DFT results

According to GGA-PBEsol, Ga<sub>3</sub>La(001) surface in C2/m, No. 12 (13.9 Å thick film) has an E<sub>vac</sub> − E<sub>F</sub> of 3.89 eV.